First-principles data

Q: What does DFT-r2SCAN give for ScHf [P-6m2]?
A: The nearest neighbours (Sc–Hf) is 3.16 Å.

Q: What does DFT-r2SCAN give for CoNi2ZnN [P4/mmm]?
A: The nearest neighbours (Co–N) is 1.84 Å, the nearest neighbours (Ni–N) is 1.88 Å and the nearest neighbours (Ni–Zn) is 2.63 Å.

Q: What does DFT-r2SCAN give for Mo2Sb3 [C2/m]?
A: The nearest neighbours (Mo–Sb) is 2.69 Å.

Q: What does r2SCAN+rVV10 give for K3Ce3ThSe8 [R-3m]?
A: The nearest neighbours (Th–Se) is 2.92 Å, the nearest neighbours (Ce–Se) is 2.98 Å and the nearest neighbours (K–Se) is 3.32 Å.

Task: estimate the r2SCAN+rVV10 result for GaCl2F [Pnna].
Answer: nearest neighbours (Ga–F) 1.89 Å and nearest neighbours (Ga–Cl) 2.10 Å

Task: estimate the DFT-r2SCAN result for CoMn2S4 [C2/m].
Answer: nearest neighbours (Co–S) 2.35 Å and nearest neighbours (Mn–S) 2.39 Å

Task: estimate the DFT-r2SCAN result for NiAs-type NiBi [P63/mmc].
Answer: nearest neighbours (Ni–Ni) 2.62 Å and nearest neighbours (Ni–Bi) 2.71 Å

Task: estimate the DFT-r2SCAN result for LaMg2AuSn [I4mm].
Answer: nearest neighbours (Mg–Au) 2.71 Å, nearest neighbours (Au–Sn) 2.73 Å and nearest neighbours (La–Sn) 3.38 Å